Computed values

Calculations on the ScTi7Al24(111) surface (space group P4/mmm) with r2SCAN yield a surface energy of 1.55 J/m².

Calculations on the Pd3B(031) surface (space group Pnma) with RPBE yield a surface energy of 1.09 J/m².

With r2SCAN, we obtain for the Ruddlesden–Popper Sr3Ti2O7(110) surface a surface energy of 1.08 J/m².

With r2SCAN, we obtain for the ordered Hg0.25Zn0.75Te(001) surface (space group I-42m) a surface energy of 0.32 J/m².